PET-OMat-S (machine-learned potential) predicts that Hg4SSeTe2 [P4/mmm, no. 123] has an elastic constant C44 of 15.77 GPa, a Poisson's ratio (Hill average) of 0.340, a longitudinal speed of sound in a polycrystal of 2.849 km/s, a transverse speed of sound in a polycrystal of 1.403 km/s and an elastic Debye temperature of 157.6 K.
As measured, Rh (Fm-3m) has a C44 of 184 GPa (fcc, 300 K). LDA gives Rh [Fm-3m] an elastic constant C44 of 219.9 GPa.
MACE-MPA-0 (machine-learned potential) predicts that Fe3Mn3N2Zr2 [P-4m2, no. 115] has an elastic constant C44 of 59.69 GPa.
PET-OMAD-S+D3(BJ) (machine-learned potential) predicts that Mo3S5Se3Sn [P3m1, no. 156] has an elastic constant C44 of 21.30 GPa.
MACE-MPA-0+D3(BJ) (machine-learned potential) gives Li2TiTeO6 [R3] an elastic constant C44 of 106.8 GPa, a Poisson's ratio (Hill average) of 0.221, a longitudinal speed of sound in a polycrystal of 7.488 km/s, a transverse speed of sound in a polycrystal of 4.482 km/s and an elastic Debye temperature of 684.5 K.
Stillinger-Weber (force field) gives Cd3Hg3SeTe5 [P3m1, no. 156] an elastic constant C44 of 16.32 GPa, a Poisson's ratio (Hill average) of 0.319, a longitudinal speed of sound in a polycrystal of 3.125 km/s, a transverse speed of sound in a polycrystal of 1.611 km/s and an elastic Debye temperature of 167.8 K.
PET-MAD-S 1.6 (machine-learned potential) gives Pb5C4Ge [R3m] an elastic constant C44 of 24.08 GPa.
MACE-MPA-0 (machine-learned potential) predicts that Co2Fe2Ni7Ti [P-4m2, no. 115] has an elastic constant C44 of 134.9 GPa, a Poisson's ratio (Hill average) of 0.285, a longitudinal speed of sound in a polycrystal of 6.344 km/s, a transverse speed of sound in a polycrystal of 3.479 km/s and an elastic Debye temperature of 512.8 K.